DFT results

At the DFT-r2SCAN level, an O atom (bonded to 1 In and 2 Ga at 1.86 to 2.19 Å) in a-InGaZnO4 (cooling rate 3 K/ps) (no defects, quench #2) (remark: such values missed their lab check; a learned potential made the glass) shows a ¹⁷O quadrupolar coupling constant C_Q of 5.78 MHz and a η (EFG) of 0.48.